Compound & Symmetry & System & Theory & Hole mass (harmonic mean over directions) [m_e] \\
\hline
Rb2KAsF6 & Fm-3m & on the lattice of Rb2KInF6 & DFT-r2SCAN & 2.172 \\